We ran LAK on r2SCAN geometries on cubic SiC (3C, F-43m) with 6.25% of the silicon atoms replaced by tellurium (3.0×10²¹ cm⁻³) (periodically doped with neutral impurities, r2SCAN cell parameters from before doping, excluding SOC) (remark: not checked against measurements) and found that its mean energy of the Te s level in the conduction band (above the valence band edge) is 4.07 eV, its bottom of the Te s level in the conduction band (above the valence band edge) is 3.68 eV, its top of the Te s level in the conduction band (above the valence band edge) is 4.35 eV, its filling of the Te s level in the conduction band is 0.0 % and its share on Te of the Te s level in the conduction band is 30 %.